When In7Si2 in P4/mmm, #123 is calculated with DFT-r2SCAN, the E_form is 0.14 eV atom⁻¹. When Be12C10Ta3 in P4/mmm, #123 is calculated with DFT-r2SCAN, the E_form is -0.17 eV atom⁻¹. When FeGeLi2 in F-43m, #216 is calculated with DFT-r2SCAN, the E_form is -0.14 eV atom⁻¹. We ran r2SCAN+rVV10 on O7RuV2 in C2/c, #15 and found that its E_form is -2.10 eV atom⁻¹.